Within GW (G₀W₀@PBE), rock-salt LiI (under 4 GPa pressure) is found to have a theoretical energy gap of 6.0 eV. As measured, LiI (Fm-3m) at ambient pressure has a band gap of 5.9 eV.